{"compound": "clean (11-20)-oriented GaN surface", "system": "reaction Sc (adatom) + Ga (top layer) → Sc (top layer) + Ga (adatom) (incorporation of an adatom), 1.14 nm² slab cell", "method": "r2SCAN+rVV10", "remark": "includes a rearrangement of the surface", "mean bond length ⟨d(Sc–host)⟩ in the adatom configuration [Å]": 2.20, "average bond length between Sc in the topmost layer and the host atoms [Å]": 2.04}